Simulation summary

When a Ga atom (neighbours O at 1.90, 1.90, 1.95 and 2.05 Å; H at 1.66 Å; nearest metal Ga at 2.86 Å; 1.66 Å from the defect) at an O vacancy holding two H (charge 0; as two H on metals; the missing O was bonded to 3 Ga; nearest metals Ga at 2.0 Å, Ga at 2.1 Å, Ga at 2.5 Å, Ga at 3.4 Å and In at 3.5 Å) in amorphous In-Ga oxide (In:Ga = 1:5) is calculated with LAK on r²SCAN geometries (remark: such values missed their lab check; a learned potential made the glass; the sign means little, as η is near 1), the ⁷¹Ga C_Q is 10.6 MHz and the quadrupolar asymmetry parameter ηQ is 0.98.
When a Ga atom (bonded to 4 O and 1 H; to 5 O without the defect; 1.89 Å from the defect) at an O vacancy holding one H (charge +1; as H on metal; the missing O was bonded to 1 In and 2 Ga; nearest metals Ga at 1.8 Å, Ga at 1.9 Å, In at 2.1 Å, Ga at 3.0 Å and Ga at 3.3 Å) in indium gallium oxide (amorphous, 1 In per 2 Ga) is calculated with LAK on r²SCAN geometries (remark: such values missed their lab check; a learned potential made the glass), the ⁷¹Ga C_Q is -18.2 MHz.
We ran LAK on r²SCAN geometries on a Ga atom (bonded to 4 O; 2.82 Å from the defect) at interstitial H (charge -1; as H on metal; nearest metals Ga at 1.5 Å, Ga at 2.7 Å, Ga at 2.8 Å, Ga at 3.2 Å and Zn at 3.4 Å) in amorphous Ga-Zn oxide (Ga:Zn = 5:1) (remark: such values missed their lab check; a learned potential made the glass; usually not the lowest form at this charge) and found that its ⁷¹Ga C_Q is -7.9 MHz.
When a Ga atom (bonded to 4 O; 3.83 Å from the defect) at interstitial H (charge +1; as a hydroxyl; nearest metals Ga at 2.4 Å, Ga at 2.7 Å, Ga at 3.1 Å, Ga at 3.3 Å and Ga at 3.3 Å) in amorphous form of Ga2O3 is calculated with HSE06 on r²SCAN geometries (remark: such values missed their lab check; a learned potential made the glass), the ⁷¹Ga C_Q is -25.4 MHz.
When a Ga atom (bonded to 4 O; 3.60 Å from the defect) at interstitial H (charge -1; as a hydroxyl; nearest metals Ga at 2.2 Å, Ga at 2.7 Å, Ga at 2.7 Å, Ga at 2.8 Å and In at 3.0 Å) in a-InGaZnO (In:Ga:Zn = 1:4:1) is calculated with HSE06 on r²SCAN geometries (remark: such values missed their lab check; a learned potential made the glass; metals trap two of the electrons, and in HSE06 such forms are almost never as stable as charge +1; includes a lasting rearrangement of the glass; the sign means little, as η is near 1), the ⁷¹Ga C_Q is 7.9 MHz.